First-principles data

[rev-vdW-DF2//r²SCAN+rVV10] a-Si3N4 (4.3 F nm⁻², 4.3 NH nm⁻²), etch step (*N)3SiF + HF(g) → (*N)2SiF2 + *NH (HF breaking the Si-N back bond), Si site with initial bond lengths Si-F 1.58 Å and Si-N 1.73, 1.77, 1.80 Å, breaking the 1.80 Å bond, 1.16 nm² cell (remark: not checked against measurements; one patch of a glass that a learned potential made; one site of one small amorphous model; the surface is metastable, as it has a lower form): E_ads = E(surface + reactant) − E(surface) − E(reactant) = -0.47 eV
[RPBE//r²SCAN+rVV10] otherwise H-terminated Si(001)-(2×1) with nonrebonded SB steps, reaction Ge2H6(g) → Ge2H5* + H* (dissociative adsorption) at two neighbouring atoms of a step's edge (bare Si and bare Si), lateral cell area of 4.73 nm² (remark: not checked against measurements): adsorption energy before reaction, E(adsorbed) − E(separated) = 0.34 eV, E_rxn (product vs. separated reactants) = -1.75 eV
[ωB97M-V//r²SCAN+rVV10] OH-terminated α-cristobalite SiO2(101), 4.9 single SiOH/nm², reaction Ta-O-H* + HfCl4 → Ta-O-HfCl3* + HCl (next cycle's ligand exchange; following O-H* + TaCl5 → O-TaCl4* + HCl and then O-TaCl4* + H2O → O-TaCl3(OH)* + HCl and then O-TaCl3(OH)* + H2O → O-TaCl2(OH)2* + HCl and then O-TaCl2(OH)2* + H2O → O-TaCl(OH)3* + HCl and then O-TaCl(OH)3* + H2O → O-Ta(OH)4* + HCl; the grafted Ta is bonded to one O and one OH of the surface), lateral cell area of 1.63 nm² (remark: not checked against measurements): adsorption energy before reaction, E(adsorbed) − E(separated) = -2.21 eV, energy of the separated products relative to the separated reactants = -1.03 eV, E_rxn at the most stable site found (separated products vs. separated reactants) = -1.17 eV, E(adsorbed products) − E(separated reactants), before desorption = -1.35 eV, product desorption energy = 0.32 eV
[HSE06-D3(BJ)//r²SCAN+rVV10] Si0.5Ge0.5(100)-(2×1) surface, each dimer atom capped by one Cl, etch step (*Ge)(*GeCl)(*Si)SiCl + Cl2(g) → (*Ge)(*GeCl)SiCl2 + *SiCl (Cl2 breaking the Si-Si back bond), A = 1.22 nm² per surface cell (remark: not checked against measurements; one random arrangement of the alloy): E_ads of the reactant prior to reaction (more negative = stronger binding) = -0.21 eV, product energy with respect to the separated reactants = -1.73 eV